formula & system & method & remark & result \\
\hline
pristine Ru(0001) & reaction Ti(NMe2)4 → Ti(NMe2)3* + NMe2* (Ti(NMe2)4 = tetrakis(dimethylamido)titanium) at a full inhibitor layer of acetylacetone (enol) (bound by Hacac → C5H7O2* + ½ H2; 2.5 per nm²), less one molecule per cell,, 1.57 nm² cell & rev-vdW-DF2//r2SCAN+rVV10 & not checked against measurements; a product has no bond to the surface, and might desorb; the inhibitors move aside, over an unknown barrier & reaction energy (from the separated reactants to the adsorbed products) 0.62 eV \\
the reaction MoO(acac)2(OH)* + H* → MoO(acac)2* + H2O* on Mo(321) & acac: acetylacetonate & rev-vdW-DF2 & this method puts whole depositions too far uphill & reaction energy (each species adsorbed separately) 0.84 eV \\